DFT results

monoclinic HfO2, S_O–Cu_i center, charge 0, spin 1/2, on the O site with 3 Hf at a mean 2.08 Å, about C1 symmetry, nucleus: Hf with 7 O at 2.08 to 2.28 Å and 1 Cu at 2.65 Å, 2.65 Å from the atom with the most spin by HSE06 (remark: hardly checked against measurements for such a metal; this charge is never the stable one; the orbital term is left out, and may be large; the isotropic part lacks core polarization) -> ¹⁷⁷Hf A-tensor eigenvalue of smallest magnitude 21.5 MHz, ¹⁷⁷Hf A-tensor eigenvalue of intermediate magnitude 24.9 MHz, largest-magnitude principal value of the ¹⁷⁷Hf hyperfine tensor 49.2 MHz